DFT results

Calculations on silicon zinc oxide glass (Zn/(Si+Zn) = 0.05) with r2SCAN with HSE06's shift (remark: a learned potential made the glass) yield a calculated optical gap E_opt from Tauc extrapolation of 6.97 eV and a n at 633 nm of 1.482.

Calculations on silicon zinc titanium oxide glass (Zn/(Si+Zn+Ti) = 0.19, Ti/(Si+Zn+Ti) = 0.18) with r2SCAN with HSE06's shift (remark: a learned potential made the glass) yield a calculated optical gap E_opt from Tauc extrapolation of 4.77 eV and a n at 633 nm of 1.649.

With r2SCAN, we obtain for amorphous In47Zn26Sn17Zr10 oxide (remark: a learned potential made the glass) an εs of 17.6.

With r2SCAN with HSE06's shift, we obtain for amorphous Sb25Te75 (remark: a learned potential made the glass) a n at 1550 nm of 5.225.